With HSE06-D3(BJ)//r2SCAN+rVV10, we obtain for the etch step (*Si)2SiI2 + HI(g) → (*Si)SiI3 + *SiH (HI breaking the Si-Si back bond; once the site has reacted with 1 HI) on Si(100)-(2×1), with one H on each dimer atom (1.18 nm² cell) (remark: its k-points omit Γ, so the gap may be too wide) a calculated band gap of the thin slab before the reaction step, including surface states of 2.17 eV, a highest occupied level of the slab relative to the vacuum level before reaction of -5.59 eV, an energy of the lowest unoccupied state of the initial slab, referenced to vacuum of -3.43 eV, a calculated E_gap (thin slab, incl. surface states, TS) of 1.41 eV and a calculated Eg of the thin slab with adsorbed products, surface states included of 2.22 eV.
With HSE06-D3(BJ)//r2SCAN+rVV10, we obtain for the reaction In-O-H* + InMe3 → In-O-InMe2* + CH4 (next cycle's ligand exchange; following O-H* + InMe3 → O-InMe2* + CH4 and then O-InMe2* + H2O → O-InMe(OH)* + CH4 and then O-InMe(OH)* + H2O → O-In(OH)2* + CH4; the grafted In is bonded to one O and one OH of the surface) on α-cristobalite SiO2(101) with 4.9 single silanols per nm² (1.63 nm² cell) (remark: other bonds change too; the reference surface relaxed to a lower form; the starting fragment isn't quite the equation's) a calculated HOMO–LUMO gap of the thin slab after reaction (including surface states, any gaseous by-product removed) of 4.79 eV, a vacuum-referenced highest occupied level of the reacted slab once any volatile product has desorbed of -7.08 eV and a lowest unoccupied orbital energy of the slab on the vacuum scale after the step, once any gaseous product has left of -2.29 eV.
With r2SCAN+rVV10, we obtain for the etch step (*N)2(*NH)SiF + HCl(g) → (*N)(*NH)SiClF + *NH (HCl breaking the Si-N back bond (to *N)) on amorphous Si3N4 with 4.3 × 10¹⁴ F/cm² and 4.3 × 10¹⁴ NH/cm² (at the silicon atom that originally has one 1.59 Å Si-F bond and 1.69, 1.80 and 1.84 Å Si-N bonds, losing the 1.80 Å bond, 1.16 nm² per cell) (remark: a ligand bridges two atoms, which the equation doesn't show; its edge-sharing tetrahedra may be unusually reactive; one patch of a glass that a learned potential made; one site of one small amorphous model; the surface is metastable, as it has a lower form) a calculated Eg of the thin slab with adsorbed products, surface states included of 4.25 eV.